Computed values

Within harmonic transition-state theory on rev-vdW-DF2, the surface reaction Si(CH3)3(OC(CH3)(CHC(CH3)(O)))(ads) → acac(ads) + Si(CH3)3(ads) on Mo(110) (acac: acetylacetonate) (remark: this method missed its lab check on barriers; it probably has a faster way to split) is found to have a decadic logarithm of the forward rate coefficient in s⁻¹ at 200 °C of 5.4, a decadic logarithm of the forward rate coefficient in s⁻¹ at 300 °C of 6.6, a decadic logarithm of the forward rate coefficient in s⁻¹ at 400 °C of 7.4, a lg(k_rev/s⁻¹) at 300 °C, site-normalised, unit coverages of 0.8 and a common logarithm of the reaction probability per molecule striking the surface from the gas at 300 °C of 0.0.
the reaction CH3NCH* → CH3N* + CH* on Si/Ti-terminated C54-TiSi2(131) (axes a < b < c) was studied in harmonic transition-state theory on rev-vdW-DF2 (remark: this method missed its lab check on barriers; the surface itself rearranges), where its decadic logarithm of the forward rate coefficient in s⁻¹ at 200 °C equals 1.7, its decadic logarithm of the forward rate coefficient in s⁻¹ at 300 °C equals 3.8, its decadic logarithm of the forward rate coefficient in s⁻¹ at 400 °C equals 5.3 and its lg(k_rev/s⁻¹) at 300 °C, site-normalised, unit coverages equals -5.1.
the reaction CNH* → NH* + C* on Co/Si-terminated CoSi(100) was studied in harmonic transition-state theory on r2SCAN+rVV10//rev-vdW-DF2 (remark: the same calculation in rev-vdW-DF2 missed its lab check on barriers; the slab's lower magnetic state isn't used), where its decadic logarithm of the forward rate coefficient in s⁻¹ at 200 °C equals -9.1, its decadic logarithm of the forward rate coefficient in s⁻¹ at 300 °C equals -5.7 and its decadic logarithm of the forward rate coefficient in s⁻¹ at 400 °C equals -3.3.
Within harmonic transition-state theory on rev-vdW-DF2, the reaction SiIN(C(CH3)(NCH3))(CH3)* → SiN(C(CH3)(NCH3))(CH3)* + I* on Si-terminated IrSi(011) (axes b < a < c) (remark: this method missed its lab check on barriers) is found to have a decadic logarithm of the forward rate coefficient in s⁻¹ at 200 °C of 8.7, a decadic logarithm of the forward rate coefficient in s⁻¹ at 300 °C of 9.5, a decadic logarithm of the forward rate coefficient in s⁻¹ at 400 °C of 10.0 and a lg(k_rev/s⁻¹) at 300 °C, site-normalised, unit coverages of 8.5.
Within harmonic transition-state theory on RPBE//rev-vdW-DF2, splitting of Zn(C2H5)2Cl* into co-products Zn(C2H5)Cl* and C2H5* on the (0001) face of ruthenium (remark: a reactant or product has no intact minimum; further bonds break past the saddle) is found to have a decadic logarithm of the forward rate coefficient in s⁻¹ at 200 °C of 13.0, a decadic logarithm of the forward rate coefficient in s⁻¹ at 300 °C of 13.1 and a decadic logarithm of the forward rate coefficient in s⁻¹ at 400 °C of 13.1.
Within harmonic transition-state theory on optB88-vdW//rev-vdW-DF2, the reaction H2* + Cl* → HCl* + H* on Rh(111) precovered with 4.0 Cl per nm² (1.01 nm² cell) (remark: the same calculation in rev-vdW-DF2 missed its lab check on clean surfaces' barriers; a stray imaginary mode, so a lower structure may lie near; DFT didn't follow the whole path) is found to have a log10 of the forward rate constant in s⁻¹ at 200 °C, per site at unit coverages of 6.6, a log10 of the forward rate constant in s⁻¹ at 300 °C, per site at unit coverages of 7.9 and a log10 of the forward rate constant in s⁻¹ at 400 °C, per site at unit coverages of 8.8.
TaH2(ads) → TaH(ads) + H(ads) on Si-terminated TaSi2(10-12) was studied in harmonic transition-state theory on rev-vdW-DF2 (remark: this method missed its lab check on barriers; the surface itself rearranges), where its decadic logarithm of the forward rate coefficient in s⁻¹ at 200 °C equals 7.7, its decadic logarithm of the forward rate coefficient in s⁻¹ at 300 °C equals 8.7, its decadic logarithm of the forward rate coefficient in s⁻¹ at 400 °C equals 9.4 and its lg(k_rev/s⁻¹) at 300 °C, site-normalised, unit coverages equals 10.5.
Within harmonic transition-state theory on rev-vdW-DF2, the splitting of surface-bound SiH2F2 into surface-bound SiHF2 and one hydrogen adatom on the molybdenum/silicon-terminated (110) face of tetragonal MoSi2 (remark: this method missed its lab check on barriers; it probably has a faster way to split) is found to have a decadic logarithm of the forward rate coefficient in s⁻¹ at 200 °C of 12.6, a decadic logarithm of the forward rate coefficient in s⁻¹ at 300 °C of 12.7, a decadic logarithm of the forward rate coefficient in s⁻¹ at 400 °C of 12.8, a lg(k_rev/s⁻¹) at 300 °C, site-normalised, unit coverages of 12.4 and a common logarithm of the reaction probability per molecule striking the surface from the gas at 300 °C of 0.0.
Within harmonic transition-state theory on rev-vdW-DF2, the Ta(CH2)* ⟶ Ta* + CH2* dissociation on the Al-terminated (110) facet of Al3Ta (remark: this method missed its lab check on barriers; the saddle has no imaginary mode on a rigid slab) is found to have a decadic logarithm of the forward rate coefficient in s⁻¹ at 200 °C of -5.1, a decadic logarithm of the forward rate coefficient in s⁻¹ at 300 °C of -2.1, a decadic logarithm of the forward rate coefficient in s⁻¹ at 400 °C of -0.1 and a lg(k_rev/s⁻¹) at 300 °C, site-normalised, unit coverages of 4.6.
the splitting of surface-bound IrO(Me-amd) into IrO and Me-amd adsorbates on the (111) face of iridium (Me-amd: N,N'-dimethylacetamidinate) was studied in harmonic transition-state theory on r2SCAN+rVV10//rev-vdW-DF2 (remark: the same calculation in rev-vdW-DF2 missed its lab check on barriers), where its decadic logarithm of the forward rate coefficient in s⁻¹ at 200 °C equals 11.1, its decadic logarithm of the forward rate coefficient in s⁻¹ at 300 °C equals 11.4, its decadic logarithm of the forward rate coefficient in s⁻¹ at 400 °C equals 11.6 and its lg(k_rev/s⁻¹) at 300 °C, site-normalised, unit coverages equals 6.8.
Within harmonic transition-state theory on rev-vdW-DF2, CH2CHC* dissociation to CHCHC* + H* over Si-terminated TiSi(210) (lattice constants b < c < a) (remark: this method missed its lab check on barriers) is found to have a decadic logarithm of the forward rate coefficient in s⁻¹ at 200 °C of 5.1, a decadic logarithm of the forward rate coefficient in s⁻¹ at 300 °C of 6.3, a decadic logarithm of the forward rate coefficient in s⁻¹ at 400 °C of 7.3 and a lg(k_rev/s⁻¹) at 300 °C, site-normalised, unit coverages of 6.4.
Al–acac cleavage in Al(N(CH3)2)(acac)* forming Al(N(CH3)2)* and acac* on the Al/Sc-terminated (111) surface of Al3Sc (acac: acetylacetonate) was studied in harmonic transition-state theory on rev-vdW-DF2 (remark: this method missed its lab check on barriers; DFT didn't follow the whole path), where its decadic logarithm of the forward rate coefficient in s⁻¹ at 200 °C equals 3.7, its decadic logarithm of the forward rate coefficient in s⁻¹ at 300 °C equals 5.3, its decadic logarithm of the forward rate coefficient in s⁻¹ at 400 °C equals 6.5 and its lg(k_rev/s⁻¹) at 300 °C, site-normalised, unit coverages equals 7.4.
Within harmonic transition-state theory on RPBE//rev-vdW-DF2, the reaction AlBr* + H* → Al* + HBr* on Al-terminated Al3Ti(110) (remark: only an estimate, as no saddle converged) is found to have a log10 of the forward rate constant in s⁻¹ at 200 °C, per site at unit coverages of -4.9, a log10 of the forward rate constant in s⁻¹ at 300 °C, per site at unit coverages of -1.7, a log10 of the forward rate constant in s⁻¹ at 400 °C, per site at unit coverages of 0.5 and a lg(k_rev/s⁻¹) at 300 °C, site-normalised, unit coverages of 10.0.
the reaction Co(CH3NC(CH3)NCH2)(Me-amd)* → Co(Me-amd)* + CH3NC(CH3)NCH2* on Co(0001) (Me-amd: N,N'-dimethylacetamidinate) was studied in harmonic transition-state theory on r2SCAN+rVV10//rev-vdW-DF2 (remark: the same calculation in rev-vdW-DF2 missed its lab check on barriers; its magnetic state may differ from rev-vdW-DF2's), where its decadic logarithm of the forward rate coefficient in s⁻¹ at 200 °C equals 9.1, its decadic logarithm of the forward rate coefficient in s⁻¹ at 300 °C equals 10.0, its decadic logarithm of the forward rate coefficient in s⁻¹ at 400 °C equals 10.7 and its lg(k_rev/s⁻¹) at 300 °C, site-normalised, unit coverages equals 5.3.
Within harmonic transition-state theory on optB88-vdW//rev-vdW-DF2, the reaction Al(Me-amd)(CH3)2* → Al(Me-amd)(CH3)* + CH3* on Al-terminated θ-CuAl2(001) (Me-amd: N,N'-dimethylacetamidinate) (remark: the same calculation in rev-vdW-DF2 missed its lab check on barriers; no saddle, as the path falls straight to the products) is found to have a decadic logarithm of the forward rate coefficient in s⁻¹ at 200 °C of 7.1, a decadic logarithm of the forward rate coefficient in s⁻¹ at 300 °C of 7.8, a decadic logarithm of the forward rate coefficient in s⁻¹ at 400 °C of 8.4, a lg(k_rev/s⁻¹) at 300 °C, site-normalised, unit coverages of 6.1 and a common logarithm of the reaction probability per molecule striking the surface from the gas at 300 °C of 0.0.
MoON* dissociation to MoN* and O* on the Mo/N termination of β-Mo2N(001) was studied in harmonic transition-state theory on optB88-vdW//rev-vdW-DF2 (remark: the same calculation in rev-vdW-DF2 missed its lab check on barriers), where its decadic logarithm of the forward rate coefficient in s⁻¹ at 200 °C equals 0.2, its decadic logarithm of the forward rate coefficient in s⁻¹ at 300 °C equals 2.5, its decadic logarithm of the forward rate coefficient in s⁻¹ at 400 °C equals 4.0 and its lg(k_rev/s⁻¹) at 300 °C, site-normalised, unit coverages equals 9.3.